NaLiCdTiO4 (I-4, no. 82), -3% biaxial strain in the (001) plane by DFT-r2SCAN (remark: without LO-TO splitting) -> highest phonon wavenumber at q = 0 (without LO–TO splitting) 742 cm⁻¹
silver cadmium tin sulfide Ag2CdSnS4 (I-42m, no. 121) by DFT (LDA) -> formation energy from the elements -0.41 eV/atom; vs expt.: Ag2CdSnS4 (phase not stated): formation enthalpy = -383.3 kJ/mol (298 K)
Sn5Ge3 (P1) by DFT-r2SCAN (remark: without LO-TO splitting) -> highest phonon wavenumber at q = 0 (without LO–TO splitting) 217 cm⁻¹
intermetallic TaFeNiAl (F-43m, no. 216), on the lattice of TaFeIrAl by mBEEF -> magnetic moment per atom 0.50 μB per atom
ilmenite NaNbO3, +2% biaxial strain in the (0001) plane by DFT-PBEsol -> total (electronic + ionic) dielectric constant 15.4; vs expt.: unstrained NaNbO3 (perovskite, Pbcm): static permittivity = 350
spinel Mg2SiO4, -3.6% biaxial strain in the (001) plane by r2SCAN+D3(BJ) -> lowest optical-branch frequency at the BZ center (negative for an imaginary mode) 204.8 cm⁻¹, mean high-frequency relative permittivity 2.882, isotropically averaged refractive index n(λ → ∞) 1.698, signed birefringence (nε − nω) 0.025; vs expt.: unstrained Mg2SiO4 (forsterite, Pnma): size of the birefringence = 0.035 (at 589 nm, gamma minus alpha); unstrained Mg2SiO4 (olivine): refractive index = 1.651 (at 589 nm, mean index)
In5NP3As (Imm2), -1% uniaxial strain along [100] by DFT-r2SCAN -> average volume per atom 23.7 Å³/atom
Zn8SeTe7 (P3m1) by Stillinger-Weber (force field) -> average volume per atom 27.6 Å³/atom
intermetallic TaVNi6 (Cmmm, no. 65) by DFT-HSE06 -> calculated electronic band gap 0.00 eV
RbY2TlS4 (P-6m2) by SCAN+rVV10 -> average volume per atom 26.3 Å³/atom
barium strontium copper oxide BaSrCu3O5 (Amm2, no. 38) by DFT-HSE06 -> average volume per atom 14.1 Å³/atom
rubidium sodium gold oxide Rb2NaAuO (P4/mmm, no. 123) by SOGGA11 (remark: without LO-TO splitting) -> highest phonon wavenumber at q = 0 (without LO–TO splitting) 287 cm⁻¹